r2SCAN on HSE06 geometries run on wurtzite AlN (space group No. 186), nearest-neighbor Y_Al–Ge_Al pair, charge 0, spin 1/2, about C1 symmetry, nucleus: Al with 4 N at 1.87 to 1.89 Å, 3.17 Å from the atom with the most spin (remark: this charge is never the stable one) finished: quadrupole coupling eQVzz/h of ²⁷Al = 1.60 MHz, net spin on the atom (in its Voronoi cell) = 0.014 electrons